DFT (PBE) predicts that GdRhSi (P-6m2) has a mean atomic volume of 20 Å³ per atom.